Calculated properties

Calculations on a Sb_Te center (site 3 of 4) in ZnCd2SeTe2 (P3m1) (1 in 16) with PBEsol yield a substitution energy of 1.29 eV.
With LDA, we obtain for Sn substituting for Sb in Sr2CdAsSb (Cmc21) (1 in 6) (remark: doubtful: it includes the strain energy of another functional's geometry) a substitution energy of 1.18 eV.
With r2SCAN, we obtain for Pt substituting for Pd (site 2 of 3) in YSc4Pd5 (P4/mmm) (1 in 20) a substitution energy of -0.88 eV.
With r2SCAN+SOC, we obtain for an In_Ga center (site 3 of 3) in AlGa3NP3 (Pmm2) (1 in 12) a substitution energy of 0.72 eV.
Calculations on Lu substituting for Ta in wolframite-type ScTaO4 (P2/c) (1 in 4) with HSE06 yield a substitution energy of 4.77 eV.
With OFR2, we obtain for Zn substituting for Cd (site 1 of 4) in Cd6S5Se (R3) (1 in 12) (remark: doubtful: it includes the strain energy of another functional's geometry) a substitution energy of -0.24 eV.
With MACE-MPA-0 (machine-learned potential), we obtain for a Na_Li center in GaCd2LiSe4 (I-4) (1 in 4) a substitution energy of 0.45 eV.
With PET-OMat-S (machine-learned potential), we obtain for a Fe_Co center in AlCoRuTa (F-43m) (1 in 8) a substitution energy of -0.13 eV.
Calculations on a Pd_Pt center in AgPt4La (F-43m) (1 in 16) with r2SCAN+rVV10 yield a substitution energy of 0.29 eV.
Calculations on a Br_Se center in Li2KSbSe4 (I-42m) (1 in 16) with r2SCAN yield a substitution energy of -0.36 eV.
With r2SCAN, we obtain for a S_Se center (site 1 of 2) in ScMgSe2 (R3m) (1 in 14) a substitution energy of -0.40 eV.
With LDA, we obtain for a Pd_Si center in MnP-type platinum silicide (1 in 16) (remark: doubtful: it includes the strain energy of another functional's geometry) a substitution energy of 0.38 eV.
With PET-OMat-S (machine-learned potential), we obtain for a Si_As center (next to 3 Ir and 6 Zr) in IrZrAs (P31m) (1 in 9) a substitution energy of -0.69 eV.
With MACE-MPA-0 (machine-learned potential), we obtain for an Al_Sn center (5-fold site) in Sn3Au8Ba3 (P-1) (1 in 6) a substitution energy of -0.16 eV.
Calculations on a Pt_Rh center in RhSrKH6 (F-43m) (1 in 8) with PBEsol yield a substitution energy of 0.48 eV.
Calculations on Be substituting for Cu in Cu2Al3 (P-3m1) (1 in 12) with MACE-MPA-0 (machine-learned potential) yield a substitution energy of 0.94 eV.
Calculations on a P_Se center in SnAg2BaS2Se2 (C2) (1 in 8) with r2SCAN yield a substitution energy of 1.68 eV.
With PBEsol, we obtain for a Bi_Se center (next to 6 Pb) in SnPb4S3Se2 (Cm) (1 in 6) a substitution energy of 2.17 eV.
Calculations on a N_O center in BiY2O2 (I4/mmm) (1 in 10) with HSE06 yield a substitution energy of 4.29 eV.
Calculations on a Ge_Si center (site 1 of 2) in NiHf2Si3 (Fmmm) (1 in 18) with r2SCAN+SOC (remark: doubtful: it includes the strain energy of another functional's geometry) yield a substitution energy of 0.66 eV.
With HSE06, we obtain for Au substituting for Ag in Ba2AgZn3 (Fmmm) (1 in 4) (remark: doubtful: it includes the strain energy of another functional's geometry) a substitution energy of -0.88 eV.
With N12, we obtain for a Br_S center in SnSSe (F-43m) (1 in 16) (remark: doubtful) a substitution energy of -0.41 eV.
With HSE06, we obtain for a Cl_Te center in Ti5Te4 (I4/m) (1 in 12) (remark: doubtful: it includes the strain energy of another functional's geometry) a substitution energy of 0.41 eV.
With rev-vdW-DF2, we obtain for a Ge_Si center (5-fold site) in CuPt4La2Si3 (C222) (1 in 9) (remark: doubtful: it includes the strain energy of another functional's geometry) a substitution energy of 0.43 eV.